DFT results

Q: What does LDA give for Ag substituting for Zr in AlB2-type ZrB2 in P6/mmm (1 in 8)?
A: The density of electronic states g(E) within roughly 0.4 eV on either side of the Fermi level is 0.168 states/eV per atom.

Task: estimate the HSE result for the point defect Al_{Mg} in MgAuAg3 in C2/c, #15 (1 in 6).
Answer: density of electronic states g(E) within roughly 0.4 eV on either side of the Fermi level 0.241 states/eV per atom

Task: estimate the LDA result for the point defect Sn_{Mg} (site 4 of 4) in ordered Ba0.75Sr0.25Mg2 in R3m, #160 (1 in 32).
Answer: density of electronic states g(E) within roughly 0.4 eV on either side of the Fermi level 0.843 states/eV per atom

Q: What does HSE give for the point defect Pb_{Al} (3-fold site) in Hf2Al2Si2C5 in R3m, #160 (1 in 8)?
A: The density of electronic states g(E) within roughly 0.4 eV on either side of the Fermi level is 0.148 states/eV per atom.